First-principles data

HfZrIrCo (No. 216) | PBEsol (remark: not the ground state) | electronic density of states near the Fermi level (within about 0.2 eV) 0.976 states/eV per atom | average Fermi velocity 3.527 10⁵ m/s | spin polarization ratio near the Fermi energy -21.24 % | maximum site-projected spin moment 0.991 Bohr magnetons
CaAg2 (No. 191) | HSE03 | electronic density of states near the Fermi level (within about 0.2 eV) 0.335 states/eV per atom | average Fermi velocity 8.918 10⁵ m/s
InSbSe2 (No. 15) | SG4 | electronic density of states near the Fermi level (within about 0.2 eV) 0.219 states/eV per atom
In5N4P (R3m) | r2SCAN | electronic density of states near the Fermi level (within about 0.2 eV) 0.065 states/eV per atom
Pt5CoAl4 (No. 123) | LDA | electronic density of states near the Fermi level (within about 0.2 eV) 0.732 states/eV per atom | spin polarization ratio near the Fermi energy -45.16 % | maximum site-projected spin moment 1.717 Bohr magnetons
δ-tantalum mononitride (No. 225) | LAK | electronic density of states near the Fermi level (within about 0.2 eV) 0.410 states/eV per atom | average Fermi velocity 9.977 10⁵ m/s
Cr8Ru (I4/mmm) | LDA | electronic density of states near the Fermi level (within about 0.2 eV) 1.027 states/eV per atom
TiMnS8 (P422) | r2SCAN+rVV10 | electronic density of states near the Fermi level (within about 0.2 eV) 0.242 states/eV per atom